r2SCAN+rVV10 predicts that C8H12Br2O (P-1) has a splitting of the top two valence bands of 0.01 eV.